splitting of Al(CH2CHCH2)* into Al* and CH2CHCH2* on the Al-terminated (100) facet of NiAl by harmonic transition-state theory on rev-vdW-DF2 (remark: this method missed its lab check on barriers; the saddle has no imaginary mode on a rigid slab; the barrier may be too low, as DFT didn't follow the whole path) -> base-10 logarithm of the forward reaction rate constant in s⁻¹ at 200 °C 10.0, base-10 logarithm of the forward reaction rate constant in s⁻¹ at 300 °C 10.7, base-10 logarithm of the forward reaction rate constant in s⁻¹ at 400 °C 11.2, log10 of the reverse reaction rate per site in s⁻¹ at unit coverages and 300 °C 3.4
surface reaction N2H4(ads) → 2 NH2(ads) on Mo(321) with CO preadsorbed at a coverage of 9.0 nm⁻², 1.11 nm² cell by harmonic transition-state theory on r2SCAN+rVV10//rev-vdW-DF2 (remark: the same calculation in rev-vdW-DF2 missed its lab check on clean surfaces' barriers; the layer rearranges into a lower form than its reference; the layer has a lower arrangement that the search missed; counts from the reactant's rearranged layer; the search may have missed a lower arrangement of the layer) -> base-10 logarithm of the forward reaction rate constant in s⁻¹ at 200 °C 8.8, base-10 logarithm of the forward reaction rate constant in s⁻¹ at 300 °C 9.7, base-10 logarithm of the forward reaction rate constant in s⁻¹ at 400 °C 10.3